DFT results

PBEsol+D3 gives a (100) slab of SrAu2SiSe4 (space group I222) (film thickness 16.4 Å) an ionization potential of 5.1 eV.
HSEsol predicts that substitutional vanadium on the molybdenum site in a sheet of MgTeMoO6 (sublattice concentration 1/4) (remark: doubtful) has an ionization potential of 8.3 eV.
HSE gives a (100) slab of Rb4KI5 (space group I4/mmm) (film thickness 10.2 Å) an ionization potential of 6.0 eV.
HISS gives the (010) surface of NaO2Br (space group P21/c) (11.3 Å film) an ionization potential of 6.1 eV.
DFT-LDA gives a (001) slab of Pb2SO4F2 (space group C2/c) (film thickness 12.3 Å) an ionization potential of 5.9 eV.
r²SCAN gives the (010) surface of KLiBr2 (space group Cmcm) (7.2 Å film) an ionization potential of 6.9 eV.
r²SCAN predicts that a (010) slab of In3GaP3Sb (space group Amm2) (film thickness 8.4 Å) has an ionization potential of 4.7 eV.
HSE gives a (010) slab of P4N6O (space group Pnnm) (film thickness 6.9 Å) an ionization potential of 7.4 eV.
r²SCAN+D3(BJ) gives a (010) slab of MgY2HfO6 (space group P2_1/c) (film thickness 5.7 Å) an ionization potential of 5.8 eV.
HSEsol gives a two-dimensional crystal of Bi2Sb4SeTe8 (space group C2/m) (layer count 1) an ionization potential of 5.3 eV.
MS-PBEl gives a (11-20) slab of BeHgS2 (space group R3m) (film thickness 7.5 Å) an ionization potential of 5.9 eV.
r²SCAN gives a (11-20) slab of Be2Zn3Se5 (space group R3m) (film thickness 7.7 Å) an ionization potential of 6.1 eV.